First-principles data

At the DFT (PBEsol) level, a single Ti adatom on Ti(0001) under 1.5% biaxial tensile strain shows a shortest distance to an Ti atom at the most stable adsorption site of 2.22 Å, a vertical distance above the outermost atom of the clean surface, at the minimum-energy site of 1.80 Å and a magnitude of the adatom's Hirshfeld magnetic moment (spin only) at the lowest-energy site of 1.19 μ_B.